[HSE06 (partly with r2SCAN force constants) + T-matrix and Boltzmann transport] 3C-carborundum in F4̄3m, Sr-on-C substitution (Sr_C), defects of charge +4, ignoring scattering from mobile carriers (remark: the same calculation in r2SCAN missed its lab check on dopants that give free carriers; the defect's scattering is probably a little low; rough, as it's largely extrapolated to long waves; from a small supercell, whose images affect the defect strongly; rough, as an atom is too loosely held to be harmonic): lattice thermal conductivity at room temperature for a defect concentration of 1 × 10²¹ cm⁻³ = 35.6 W/m·K
[r2SCAN + T-matrix and Boltzmann transport] wurtzite AlN in P63mc, Mn on Al's site, neutral, 4 unpaired electrons, averaged over directions (remark: this method missed its lab check; leaves out scattering by the defect's spin or reorientation): κ_ph (T = 300 K, n_def = 1 × 10¹⁷ cm⁻³) = 344 W/m·K, lattice thermal conductivity (LTC) with 1 × 10^18 defects/cm^3 at room temperature = 335 W/m·K, lattice heat conductivity for 1 × 10¹⁹ defects per cubic centimeter at room temperature = 283 W/m·K, κ_L at room temperature with 1 × 10²⁰ defects/cm³ = 155 W/m·K, lattice thermal conductivity at room temperature for a defect concentration of 1 × 10²¹ cm⁻³ = 53.9 W/m·K